Calculations on nitrogen on the oxygen site near the interface of a-SiO2 on a-InGaZnO4 (6.5 Å into the amorphous InGaZnO4 from interface 1, at a site bonded to 1 Ga + 1 In + 1 Zn) with DFT-HSE06 (remark: one site in one model; includes a wider rearrangement of the stack; a lower state of another sort isn't counted; not converged with the cell's size; an unsure charge correction; this method missed its lab check; includes rebonding) yield a vertical level above valence band of amorphous InGaZnO4 (charge +4 to +5) of 0.19 eV, a relaxation energy after the vertical transition (charge +4 to +5) of 1.42 eV and a mass-weighted displacement ΔQ between the charge states (+5/+4) of 17.1 amu^½ Å.